Compound & Space group & Theory & Reflectance (450 nm) [%] & Reflectance (550 nm) [%] & Reflectance (633 nm) [%] & Reflectance (650 nm) [%] \\
\hline
Mg2NiRh & #225 & r²SCAN & 56 & 60 & 63 & 64 \\
SrCa2Pd2 & #15 & r²SCAN & 40 & 52 & 60 & 61 \\
La2Rh3AuSb4 & #115 & r²SCAN & 41 & 46 & 42 & 43 \\
Ti3Si & #221 & r²SCAN & 52 & 55 & 50 & 49 \\
HfReSi & #189 & r²SCAN & 55 & 53 & 49 & 48 \\
YMgCuAu & F-43m & r²SCAN & 28 & 56 & 72 & 74 \\
Mg4RhPt2Au & #166 & r²SCAN & 63 & 61 & 64 & 65 \\
LaPdGa5 & #123 & r²SCAN & 64 & 68 & 69 & 68 \\